With r2SCAN, we obtain for Ag2Sr8Si in Cm a total DOS at the Fermi energy of 0.52 per eV per atom and a band value of the electronic specific heat coefficient of 13.5 mJ/(mol K²).
Calculations on La3Ge2 in P4/mbm with r2SCAN yield a total DOS at the Fermi energy of 0.54 per eV per atom and a band value of the electronic specific heat coefficient of 6.35 mJ/(mol K²).
Calculations on La6AsP4 in Cmcm with r2SCAN+rVV10 yield a total DOS at the Fermi energy of 0.40 per eV per atom and a band value of the electronic specific heat coefficient of 10.4 mJ/(mol K²).
Calculations on Sc2N in R-3m with r2SCAN yield a total DOS at the Fermi energy of 0.54 per eV per atom and a band value of the electronic specific heat coefficient of 3.81 mJ/(mol K²).
With r2SCAN, we obtain for Ca8Sr3Ba in Cm a total DOS at the Fermi energy of 0.44 per eV per atom and a band value of the electronic specific heat coefficient of 12.6 mJ/(mol K²).
With r2SCAN, we obtain for AgCa2Ba in P4/mmm a total DOS at the Fermi energy of 0.53 per eV per atom and a band value of the electronic specific heat coefficient of 4.96 mJ/(mol K²).
Calculations on In2AuSr8 in C2/m with r2SCAN yield a total DOS at the Fermi energy of 0.61 per eV per atom and a band value of the electronic specific heat coefficient of 15.7 mJ/(mol K²).
Calculations on Ga2Sr2Ba in Cmc2_1 with r2SCAN+rVV10 yield a total DOS at the Fermi energy of 0.55 per eV per atom and a band value of the electronic specific heat coefficient of 6.50 mJ/(mol K²).
With r2SCAN, we obtain for PtY2S in R-3m a total DOS at the Fermi energy of 0.56 per eV per atom and a band value of the electronic specific heat coefficient of 5.24 mJ/(mol K²).
With r2SCAN, we obtain for ZnCuY4 in P4/mmm a total DOS at the Fermi energy of 0.84 per eV per atom and a band value of the electronic specific heat coefficient of 11.88 mJ/(mol K²).
Calculations on AlY2La in Immm with r2SCAN yield a total DOS at the Fermi energy of 1.01 per eV per atom and a band value of the electronic specific heat coefficient of 9.48 mJ/(mol K²).
Calculations on Ca7Sr5 in Pmm2 with r2SCAN yield a total DOS at the Fermi energy of 0.39 per eV per atom and a band value of the electronic specific heat coefficient of 11.0 mJ/(mol K²).
With r2SCAN+rVV10, we obtain for strontium monofluoride (SrF) in P4/nmm a total DOS at the Fermi energy of 0.21 per eV per atom and a band value of the electronic specific heat coefficient of 1.00 mJ/(mol K²).
With r2SCAN+rVV10, we obtain for ZnSr4N in C2/m a total DOS at the Fermi energy of 0.45 per eV per atom and a band value of the electronic specific heat coefficient of 6.42 mJ/(mol K²).
With r2SCAN, we obtain for Ba12Au6Al in Im-3 a total DOS at the Fermi energy of 0.76 per eV per atom and a band value of the electronic specific heat coefficient of 34.0 mJ/(mol K²).
With r2SCAN, we obtain for ZnY4Ge3 in Pmm2 a total DOS at the Fermi energy of 0.48 per eV per atom and a band value of the electronic specific heat coefficient of 9.04 mJ/(mol K²).
With r2SCAN, we obtain for Y6Al3O in Cmc21 a total DOS at the Fermi energy of 0.59 per eV per atom and a band value of the electronic specific heat coefficient of 14.0 mJ/(mol K²).
Calculations on MoFeN2 in P6_3/mmc with r2SCAN yield a total DOS at the Fermi energy of 0.21 per eV per atom and a band value of the electronic specific heat coefficient of 1.96 mJ/(mol K²).
Calculations on Ga6CoSr2 in C2/m with r2SCAN yield a total DOS at the Fermi energy of 0.43 per eV per atom and a band value of the electronic specific heat coefficient of 9.09 mJ/(mol K²).
Calculations on Pd2Ba6Ge in Fmmm with r2SCAN+rVV10 yield a total DOS at the Fermi energy of 0.34 per eV per atom and a band value of the electronic specific heat coefficient of 7.29 mJ/(mol K²).
With r2SCAN, we obtain for Cu2La2Ge in C2/m a total DOS at the Fermi energy of 0.56 per eV per atom and a band value of the electronic specific heat coefficient of 6.60 mJ/(mol K²).
Calculations on Ca2PdAl in R3m with r2SCAN+rVV10 yield a total DOS at the Fermi energy of 0.59 per eV per atom and a band value of the electronic specific heat coefficient of 5.60 mJ/(mol K²).
With r2SCAN, we obtain for Zn2SrBa in Pmc2_1 a total DOS at the Fermi energy of 0.40 per eV per atom and a band value of the electronic specific heat coefficient of 3.72 mJ/(mol K²).
With r2SCAN+rVV10, we obtain for La3CoBi in Cmmm a total DOS at the Fermi energy of 0.77 per eV per atom and a band value of the electronic specific heat coefficient of 9.10 mJ/(mol K²).
With r2SCAN, we obtain for Sr4MgAg in P21/m a total DOS at the Fermi energy of 0.82 per eV per atom and a band value of the electronic specific heat coefficient of 11.58 mJ/(mol K²).
With r2SCAN+rVV10, we obtain for AuBa8N2 in C2/c a total DOS at the Fermi energy of 0.48 per eV per atom and a band value of the electronic specific heat coefficient of 12.5 mJ/(mol K²).
Calculations on In2La6N in Fm-3m with r2SCAN yield a total DOS at the Fermi energy of 0.45 per eV per atom and a band value of the electronic specific heat coefficient of 9.63 mJ/(mol K²).
Calculations on lanthanum cobalt oxyphosphide in P4/nmm with PBEsol yield a N(EF) for minority spin of 0.10 per eV per atom.
With r2SCAN, we obtain for SnAl2Ca5 in I4/mcm a total DOS at the Fermi energy of 0.34 per eV per atom and a band value of the electronic specific heat coefficient of 6.40 mJ/(mol K²).
With r2SCAN, we obtain for Ag6PtBa12 in R-3 a total DOS at the Fermi energy of 0.67 per eV per atom and a band value of the electronic specific heat coefficient of 29.8 mJ/(mol K²).
Calculations on Mo2WTe2Se2S2 in P3m1 with r2SCAN+rVV10 yield a total DOS at the Fermi energy of 0.05 per eV per atom and a band value of the electronic specific heat coefficient of 0.99 mJ/(mol K²).
Calculations on Ce2BaCs3S6 in C2/m with r2SCAN+rVV10 yield a total DOS at the Fermi energy of 0.90 per eV per atom and a band value of the electronic specific heat coefficient of 25.6 mJ/(mol K²).